ordered Zn0.25Hg0.75S (P6_3mc, hexagonal)
functional: HSE12s
remark: doubtful: it includes the strain energy of another functional's geometry
enthalpy of mixing ΔH_mix from the P63mc end members ZnS and HgS: 6.638 meV atom⁻¹